When AlSc₃O₆ (R3, no. 146) (+1.5% uniaxial strain along [0001]) is calculated with rigid-ion Morse (force field), the volume is 11 Å³/atom.